Computed values

Formula; Space group; Case; Functional; Volume [Å³ per atom]
Ca3Ga2O6; I4/mmm; at 6 GPa; r2SCAN+D3(BJ)-ATM; 12
MgCd2STe2; Cm, monoclinic; -; r²SCAN; 31
Cs2RbAsF6; Fm-3m, cubic; under uniaxial strain of -0.8% in the [110] direction; PET-MAD-S 1.6 (machine-learned potential); 21
Cu2HgSnSe3Te; Cm; -1% biaxial strain in the (010) plane; r2SCAN+D3(BJ)-ATM; 25
Ag3Al; I4/mmm, tetragonal; -; DFT-LDA; 16
Rb2PdCdHgCl8; Cm; -; mBEEF; 30
ordered Ta0.25Nb0.75Mo; Pmmm, orthorhombic; under uniaxial strain of +0.8% in the [010] direction; HISS; 16
Cs2BrIF2; I4mm, tetragonal; -; PET-MAD-S 1.6 (machine-learned potential); 33